Computed values

r2SCAN shifted to the HSE06 gap gives HgCdGeO4 (Cmcm) a calculated blueshift of the absorption onset from the bandgap of 0.69 eV, a direct absorption onset at α = 10 μm⁻¹ of 3.58 eV, a direct contribution to the absorption coefficient at 589 nm of 0.00 per μm and an ideal solar cell efficiency for a 0.5 μm thick absorber with direct absorption only of 4.4 %.